| compound | symmetry | case | theory | remark | result |
|---|---|---|---|---|---|
| cubic Al4N3P | P-43m, #215 | ε_biax = +2.25% in the (001) plane, all other strains zero | r²SCAN | - | elastic strain energy 13.68 meV per atom; average in-plane normal stress (+ tensile, − compressive) 7.553 GPa |
| orthorhombic MoPd | Pmma, #51 | - | r²SCAN | - | bulk modulus B 248 GPa |
| orthorhombic GaAl4PAs4 | Imm2, #44 | P = 6 GPa | rMS-RPBEl | - | volume per atom 21.3 Å3/atom |
| rhombohedral AcOH | R-3m, #166 | - | GGA-PBEsol | - | static dielectric constant 13.8 |
| orthorhombic CuInSTe | I2_12_12_1, #24 | - | r²SCAN | - | volume per atom 25.5 Å3/atom |
| LiHgI3 | C2/m | - | rVV10 | - | formation energy from the elements -0.93 eV/atom |
| L12 Ni3Ge | Pm-3m, #221 | ε_biax = -4.5% in the (111) plane, all other strains zero | MS-PBEl | doubtful: the average over energy may be far from the value at the Fermi level itself, and can even change the other way | DOS near E_F (about ±0.2 eV) 0.523 states/eV per atom |
| orthorhombic Cs2Rb2Br3I | Cmmm, #65 | - | GGA-PBEsol | - | Hill shear modulus 5.77 GPa; E_VRH 14.97 GPa; ω_max(Γ) of the simulation cell 91.40 1/cm; enthalpy of mixing ΔH_mix from the Cmmm end members Rb4Br3I and Cs4Br3I 5.440 meV per atom; polycrystalline Poisson's ratio ν (Hill average) 0.298; speed of sound (longitudinal, polycrystalline) 2.342 km/s |
| SrNiGeN | P4/nmm | - | GGA-PBEsol | - | elastic stiffness constant C44 42.40 GPa; polycrystalline Poisson's ratio ν (Hill average) 0.294; speed of sound (longitudinal, polycrystalline) 5.320 km/s; transverse elastic wave velocity in the polycrystal 2.873 km/s; elastic-constant Debye temperature T_D 379.3 K |
| monoclinic WAs2 | C2/m, #12 | - | MS-B86bl | - | DOS near E_F (about ±0.2 eV) 0.367 states/eV per atom |
| LaNiAs | P63/mmc | - | TM | - | DOS near E_F (about ±0.2 eV) 0.444 states/eV per atom |
| In3AsN2 | Cmc21 | - | LDA | - | calculated band gap 0.00 eV |
| Mg2CoZnCu2 | C2/m | - | HSE06 | - | formation energy from the elements 0.06 eV/atom |
| TiZrSn2As2 | P4mm | on the lattice of TiZrSn2Sb2 | LDA (VWN) | - | DOS near E_F (about ±0.2 eV) 0.565 states/eV per atom |
| rhombohedral B4PAsSb2 | R3m, #160 | - | r²SCAN | - | volume per atom 15.4 Å3/atom |
| triclinic Zr2TaNb5S12 | P1, #1 | - | HSE06 | - | calculated minimum direct band gap 1.053 eV |
| tetragonal InGa2AsBi2 | I-4m2, #119 | - | GGA-PBEsol | - | formation energy from the elements 0.01 eV/atom |
| orthorhombic Na2H4O2BrI | Pmm2, #25 | - | r²SCAN | doubtful: two programs disagree under PBEsol | static dielectric constant 5.2 |
| monoclinic LiS8 | C2/m, #12 | - | rVV10 | - | mean nearest-neighbour (NN) separation for sulfur 1.928 angstrom |
| tetragonal Co4Ni5 | I4/mmm, #139 | - | PBEsol+DMFT | - | largest long-lived d-shell local moment in the paramagnetic state 1.036 μ_B; largest unscreened (instantaneous) d-shell local moment 1.677 μ_B; quasiparticle mass enhancement 2.492 |
| rhombohedral Mg2NiAu3 | R-3m, #166 | - | HSE06 | - | formation energy from the elements -0.26 eV/atom |
| MgScPtRh | F-43m | - | GGA-PBEsol | - | lowest q = 0 optical phonon frequency ν_opt (minus sign if imaginary) 135.0 1/cm; electron-phonon coupling constant λ 0.159; electronic mean free path ℓ at room temperature 20.05 nm |
| tetragonal Na2GeMoN4 | I-4, #82 | - | GGA-PBEsol | - | elastic stiffness constant C13 61.63 GPa; elastic stiffness constant C33 96.52 GPa; elastic stiffness constant C44 52.03 GPa; polycrystalline Poisson's ratio ν (Hill average) 0.278; speed of sound (longitudinal, polycrystalline) 5.715 km/s; transverse elastic wave velocity in the polycrystal 3.171 km/s |
| hexagonal Li3P | P63/mmc | at 12 GPa | GGA-PBEsol | without LO-TO splitting | top zone-centre optical mode 607 1/cm |
| rhombohedral BaIrGe2 | R-3m, #166 | - | HSE06 | - | formation energy from the elements -0.58 eV/atom |
| tetragonal NbVMo2 | P4/mmm, #123 | - | r²SCAN | - | bulk modulus B 229 GPa |
| CsKRb2Ag4Te4 | I4mm | - | evGW@r2SCAN | - | calculated minimum direct band gap 1.987 eV |
| orthorhombic Cs2PbBrCl2I | Imm2, #44 | - | r²SCAN | - | CBM effective mass 0.28 m₀ |
| rhombohedral CaGa2P2O7 | R32, #155 | lattice fixed to that of CaGa2As2O7 | r²SCAN | without LO-TO splitting | top zone-centre optical mode 1018 1/cm |
| tetragonal Pt2CdCu | P4mm, #99 | - | LDA | - | volume per atom 14.7 Å3/atom |
| Co2AgAl | P3m1 | - | r2SCAN+rVV10 | - | calculated band gap 0.00 eV |
| cubic NaLi3ZrSe4 | P-43m, #215 | - | GGA-PBEsol | without LO-TO splitting | top zone-centre optical mode 404 1/cm |